- MgHfNi$_{4}$ [F$\bar{4}$3m, cubic], -1.2% biaxial strain in the (001) plane: LAK density of states within about 0.2 eV of the Fermi level 0.673 states/eV per atom
- Nb3W3Mo2 [Cmm2]: BEEF-vdW density of states within about 0.2 eV of the Fermi level 0.583 states/eV per atom
- Ru$_{7}$Co [Fm$\bar{3}$m, cubic], -0.8% biaxial strain in the (001) plane: WC density of states within about 0.2 eV of the Fermi level 1.057 states/eV per atom
- Cr$_{3}$Al [Pm$\bar{3}$n, cubic]: HSE06 hybrid DFT density of states within about 0.2 eV of the Fermi level 0.518 states/eV per atom
- C16 Al$_{2}$Cu: DFT (PBEsol) density of states within about 0.2 eV of the Fermi level 0.342 states/eV per atom
- VSn$_{2}$S$_{4}$Se$_{2}$ [C2/m, monoclinic]: vdW-DF density of states within about 0.2 eV of the Fermi level 0.562 states/eV per atom, spin polarisation near the Fermi level 66.02 %, largest spin moment on one atom 1.266 μB
- Sc2FeAl4Ga2 [I4/mmm], on the lattice of Sc2FeAl4Si2: r2SCAN meta-GGA density of states within about 0.2 eV of the Fermi level 0.454 states/eV per atom, shear modulus (Hill average) 59.57 GPa, Young's modulus (Hill average) 151.6 GPa, elastic constant C11 194.5 GPa, elastic constant C12 66.44 GPa, elastic constant C13 65.15 GPa
- Ni$_{3}$AuAl$_{2}$ [P6/mmm, hexagonal], on the lattice of Ni3AuIn2: LDA+SOC (remark: doubtful) density of states within about 0.2 eV of the Fermi level 0.821 states/eV per atom, largest spin moment on one atom 0.000 μB
- BaLa$_{2}$Fe [R$\bar{3}$m, rhombohedral]: vdW-DF-cx density of states within about 0.2 eV of the Fermi level 0.960 states/eV per atom, mean Fermi velocity 2.580 10⁵ m/s
- Cu$_{5}$SnSi [P4/mmm, tetragonal], -2% uniaxial strain along [110]: r2SCAN meta-GGA density of states within about 0.2 eV of the Fermi level 0.276 states/eV per atom, energy relative to the unstrained cell 1.756 meV/atom, uniaxial stress, positive in tension -2.014 GPa
- NbV$_{4}$Rh$_{5}$ [P4/mmm, tetragonal]: r2SCAN meta-GGA density of states within about 0.2 eV of the Fermi level 1.030 states/eV per atom
- CrRh$_{5}$ [P4/mmm, tetragonal], +2.4% uniaxial strain along [100]: r²SCAN+rVV10 density of states within about 0.2 eV of the Fermi level 1.119 states/eV per atom
- Nb$_{2}$Ir$_{3}$Zn [P4/mmm, tetragonal]: WC density of states within about 0.2 eV of the Fermi level 0.724 states/eV per atom
- PtSe$_{2}$ (platinum(IV) selenide) [R$\bar{3}$m, rhombohedral]: rev-vdW-DF2 density of states within about 0.2 eV of the Fermi level 0.190 states/eV per atom
- PuSi (plutonium monosilicide) [F$\bar{4}$3m, cubic]: HSE06 hybrid DFT (remark: not the ground state) density of states within about 0.2 eV of the Fermi level 1.615 states/eV per atom, spin polarisation near the Fermi level 52.68 %, largest spin moment on one atom 4.466 μB, energy relative to the Pnma structure 1554 meV/atom
- CdSn$_{3}$S$_{3}$Te [R3m, rhombohedral], on the lattice of CdZn3S3Te: DFT-LDA density of states within about 0.2 eV of the Fermi level 0.543 states/eV per atom
- Ga$_{2}$Te$_{3}$ (gallium sesquitelluride) [Fmm2, orthorhombic]: rev-vdW-DF2 density of states within about 0.2 eV of the Fermi level 0.473 states/eV per atom
- Sr2ScCuO6 [Fm-3m], on the lattice of Sr2ScAuO6: LAK density of states within about 0.2 eV of the Fermi level 0.538 states/eV per atom
- TaSnS4 [P-6m2]: r²SCAN+D3(BJ) density of states within about 0.2 eV of the Fermi level 0.469 states/eV per atom
- RuNi$_{3}$Al$_{4}$ [P4/mmm, tetragonal]: DFT (PBEsol) density of states within about 0.2 eV of the Fermi level 0.467 states/eV per atom, shear modulus (Hill average) 80.48 GPa, Young's modulus (Hill average) 210.7 GPa, elastic constant C11 321.5 GPa, elastic constant C12 66.47 GPa, elastic constant C13 161.0 GPa
- UWN$_{4}$ [P4/mmm, tetragonal], +1% biaxial strain in the (001) plane: LDA+SOC density of states within about 0.2 eV of the Fermi level 0.482 states/eV per atom
- SrCaNb2O6 [P4/mmm]: DFT-LDA density of states within about 0.2 eV of the Fermi level 0.247 states/eV per atom
- Li$_{3}$Mg [Fm$\bar{3}$m, cubic], on the lattice of Li3Tl: r2SCAN meta-GGA density of states within about 0.2 eV of the Fermi level 0.478 states/eV per atom, mean Fermi velocity 8.094 10⁵ m/s
- MoCr$_{4}$Al [F$\bar{4}$3m, cubic], +1.5% uniaxial strain along [110], other dimensions held: DFT (PBEsol) density of states within about 0.2 eV of the Fermi level 0.634 states/eV per atom, energy relative to the unstrained cell 3.342 meV/atom, uniaxial stress, positive in tension 5.528 GPa